* Fe2CoGa [F-43m]: AM05 E<sub>f</sub> -0.2 eV per atom
* orthorhombic ordered Mg<sub>0.4</sub>Zn<sub>0.2</sub>Cd<sub>0.4</sub>O [Imm2, orthorhombic]: DFT-HSE06 E<sub>f</sub> -1.8 eV per atom
* Pt5Ge [C2/m]: DFT-r2SCAN E<sub>f</sub> -0.1 eV per atom
* IrRu [R-3m]: MACE-MPA-0 (machine-learned potential) E<sub>f</sub> 0.0 eV per atom
* tetragonal WRu<sub>2</sub>Ge [P4/mmm, tetragonal]: r2SCAN+D3(BJ)-ATM+SOC E<sub>f</sub> -0.1 eV per atom
* trigonal ordered Cd<sub>0.75</sub>Hg<sub>0.25</sub>Se<sub>0.625</sub>Te<sub>0.375</sub> [P3m1, trigonal]: DFT-r2SCAN E<sub>f</sub> -0.6 eV per atom
* orthorhombic ordered Sr<sub>0.5</sub>Ca<sub>0.5</sub>N<sub>6</sub> [F222, orthorhombic]: TPSS (remark: doubtful: it includes the strain energy of another functional's geometry) E<sub>f</sub> -0.1 eV per atom
* monoclinic MgAg<sub>2</sub>SiSe<sub>2</sub>S<sub>2</sub> [Pc, monoclinic]: WC (remark: doubtful: it includes the strain energy of another functional's geometry) E<sub>f</sub> -0.6 eV per atom
* hexagonal ScPt<sub>2</sub>Zn<sub>3</sub> [P6/mmm, hexagonal]: DFT-PBEsol E<sub>f</sub> -0.7 eV per atom
* tetragonal Hf<sub>2</sub>Zr<sub>4</sub>Ni<sub>3</sub>Ru<sub>3</sub> [I4/mmm, tetragonal]: SevenNet-l3i5 (machine-learned potential) E<sub>f</sub> -0.5 eV per atom
* tetragonal Hf<sub>4</sub>RhCu [P4/mmm, tetragonal]: DFT (LDA) E<sub>f</sub> -0.4 eV per atom
* monoclinic PbSiGe<sub>4</sub> [Cc, monoclinic]: AM05 (remark: doubtful: it includes the strain energy of another functional's geometry) E<sub>f</sub> 0.1 eV per atom
* tetragonal BaAg<sub>2</sub>As<sub>2</sub> [I4/mmm, tetragonal]: PBEsol+D3(BJ) E<sub>f</sub> -0.5 eV per atom
* Na2MgCl4 [Cmmm]: PET-OMat-S (machine-learned potential) E<sub>f</sub> -2.0 eV per atom
* orthorhombic NiCuC<sub>4</sub>N<sub>4</sub> [Cmcm, orthorhombic]: BEEF-vdW (remark: doubtful: it relaxed to a cell whose proportions differ from the given one's by over 8%) E<sub>f</sub> 0.4 eV per atom
* tetragonal LaScAs [P4/nmm, tetragonal]: DFT-HSE06 E<sub>f</sub> -1.2 eV per atom
* RuNiZn2 [P4/mmm]: DFT-PBEsol E<sub>f</sub> -0.1 eV per atom
* monoclinic ordered Hg<sub>0.75</sub>Zn<sub>0.25</sub>Se<sub>0.25</sub>Te<sub>0.75</sub> [Cm, monoclinic]: DFT-HSE06 E<sub>f</sub> -0.4 eV per atom
* rhombohedral RbNaLiAs [R3m, rhombohedral]: PET-OMat-S (machine-learned potential) E<sub>f</sub> -0.4 eV per atom
* monoclinic Rb<sub>2</sub>SnCl<sub>2</sub>Br<sub>4</sub> [C2/m, monoclinic]: DFT (LDA) (remark: doubtful: it includes the strain energy of another functional's geometry) E<sub>f</sub> -1.6 eV per atom
* tetragonal Cs<sub>2</sub>IrClBr<sub>5</sub> [I4mm, tetragonal]: PET-OMat-S (machine-learned potential) E<sub>f</sub> -1.2 eV per atom
* tetragonal MgZrZn<sub>2</sub> [P4/mmm, tetragonal]: DFT-HSE06 E<sub>f</sub> -0.2 eV per atom
* tetragonal KCuInGaTe<sub>4</sub> [I-4, tetragonal]: DFT-HSE06 (remark: doubtful: it relaxed to a cell whose proportions differ from the given one's by over 8%) E<sub>f</sub> -0.5 eV per atom
* cubic Co<sub>3</sub>CdN [Pm-3m, cubic]: PET-OMat-S (machine-learned potential) E<sub>f</sub> 0.0 eV per atom